First-principles data

Calculations on a Fe(As) center in Ag3AsO4 (silver orthoarsenate) (P-43n, cubic) (1/4 substitution) with r²SCAN yield an electronic density of states near the Fermi level (within about 0.4 eV) of 0.167 states/eV per atom, a spin polarization around the Fermi energy of 71.80 %, a total spin magnetic moment of the cell of 2.985 μ_B and a largest atomic spin magnetic moment of 2.474 μ_B.
With r²SCAN, we obtain for Pd substituting for Co in CoSn2 (I4/mcm) (1 in 8) an electronic density of states near the Fermi level (within about 0.4 eV) of 0.472 states/eV per atom.
Calculations on a neutral Sn vacancy (next to 5 Ni and 1 Sn) in Ni7Sn8 (P2/m) (30-atom cell) with r2SCAN+rVV10 yield an electronic density of states near the Fermi level (within about 0.4 eV) of 0.463 states/eV per atom.
With r2SCAN+SOC, we obtain for a neutral Mg vacancy in Mg2HfGa5 (P-1) (32-atom cell) an electronic density of states near the Fermi level (within about 0.4 eV) of 0.334 states/eV per atom.
Calculations on Ir substituting for Ru in Ru2ZnO6 (P42/mnm) (1 in 8) with PBEsol (remark: doubtful: the average over energy may be far from the value at the Fermi level itself, and can even change the other way) yield an electronic density of states near the Fermi level (within about 0.4 eV) of 0.570 states/eV per atom.
Calculations on AgPt3Au4Al8 (P1) with r²SCAN yield an electronic density of states near the Fermi level (within about 0.4 eV) of 0.191 states/eV per atom.
Calculations on CaCu4Al8 (I4/mmm, tetragonal) with r²SCAN yield an electronic density of states near the Fermi level (within about 0.4 eV) of 0.212 states/eV per atom.
With MS1, we obtain for W3Ta3Al2 (Pmm2) an electronic density of states near the Fermi level (within about 0.4 eV) of 0.831 states/eV per atom.
Calculations on an O(i)^{0} center in V8Ni (I4/mmm, tetragonal) (calculated in a cell of 27 atoms) with HSE06 yield an electronic density of states near the Fermi level (within about 0.4 eV) of 0.683 states/eV per atom.
With SG4, we obtain for Ti6N (P-31m, trigonal) an electronic density of states near the Fermi level (within about 0.4 eV) of 0.980 states/eV per atom.
With r2SCAN+rVV10, we obtain for In substituting for Zn in LaZnNiGe2 (I-4m2) (1 in 5) an electronic density of states near the Fermi level (within about 0.4 eV) of 0.265 states/eV per atom.
With vdW-DF-cx, we obtain for a Si(Pb) center in PbO2 (plumbic oxide) (Pnma, orthorhombic) (1/8 substitution) (remark: doubtful: the average over energy may be far from the value at the Fermi level itself, and can even change the other way) an electronic density of states near the Fermi level (within about 0.4 eV) of 0.315 states/eV per atom.
With HSE06, we obtain for a Cu(Au) center in Au2In (I4/mmm, tetragonal) (1/18 substitution) an electronic density of states near the Fermi level (within about 0.4 eV) of 0.291 states/eV per atom.
Calculations on Y3PtAu2In3 (P31m) with LDA yield an electronic density of states near the Fermi level (within about 0.4 eV) of 0.531 states/eV per atom.
With r²SCAN, we obtain for a C(Ge)^{0} center (site 1 of 4) in Ge2Si3C2 (Cm, monoclinic) (calculated in a cell of 42 atoms) an electronic density of states near the Fermi level (within about 0.4 eV) of 0.111 states/eV per atom.
Calculations on a Zn(Cu) center (5-fold site) in Sr2Cu3InSn4 (P-4m2, tetragonal) (1/12 substitution) with r²SCAN yield an electronic density of states near the Fermi level (within about 0.4 eV) of 0.296 states/eV per atom.
Calculations on ScCoCuIn (F-43m) with BEEF-vdW yield an electronic density of states near the Fermi level (within about 0.4 eV) of 0.727 states/eV per atom, a spin polarization around the Fermi energy of -13.59 % and a largest atomic spin magnetic moment of 0.590 μ_B.
With r2SCAN+rVV10, we obtain for a Vac(Al)^{0} center (site 2 of 3) in CoPtNi3Al3 (Pm, monoclinic) (calculated in a cell of 24 atoms) an electronic density of states near the Fermi level (within about 0.4 eV) of 0.685 states/eV per atom.
Calculations on Zr3CuAl3Ge2 (P-62m, hexagonal) with TM yield an electronic density of states near the Fermi level (within about 0.4 eV) of 0.370 states/eV per atom.
With r²SCAN, we obtain for an Y(Sn)^{0} center (site 2 of 2) in Y8InSn5 (I-4, tetragonal) (calculated in a cell of 28 atoms) an electronic density of states near the Fermi level (within about 0.4 eV) of 0.648 states/eV per atom.
With PBEsol, we obtain for Mn substituting for Nb in Nb2CuC (P63/mmc) (1 in 16) an electronic density of states near the Fermi level (within about 0.4 eV) of 0.641 states/eV per atom.
Calculations on a Cu(Au) center (next to 4 Au, 6 Pd and 2 Sc) in Sc2Pd5Au5 (C2/m, monoclinic) (1/15 substitution) with PBEsol yield an electronic density of states near the Fermi level (within about 0.4 eV) of 0.321 states/eV per atom.
With PBEsol, we obtain for Ca3CuN2S (P4/mmm, tetragonal) an electronic density of states near the Fermi level (within about 0.4 eV) of 0.464 states/eV per atom, a spin polarization around the Fermi energy of -8.15 % and a largest atomic spin magnetic moment of 0.083 μ_B.
With r2SCAN+SOC, we obtain for a H(i)^{0} center in Sc8C3Se4O (R-3m, rhombohedral) (calculated in a cell of 32 atoms) an electronic density of states near the Fermi level (within about 0.4 eV) of 0.300 states/eV per atom.